DFT (r2SCAN) run on Sr13Ir2 (space group P-1), (100) surface finished: E_surf = 0.36 J/m^2
DFT (r2SCAN) run on Bi3Au3Ba (space group P63/m, no. 176) finished: volume = 28.6 Å³/atom
DFT (r2SCAN) run on ZnCu2SiSeS3 (space group Pc, no. 7) finished: volume = 18.7 Å³/atom
r2SCAN+rVV10 run on TaNaO3 (space group C2/m, no. 12) finished: crystallographic density D_x = 6.11 g/cm³, signed distance to the hull of all other phases (positive above) = 82 meV atom⁻¹, E_coh = 6.44 eV per atom [measured: TaNaO3 (Pnma): density 7.127 g/cm³ (single crystal)]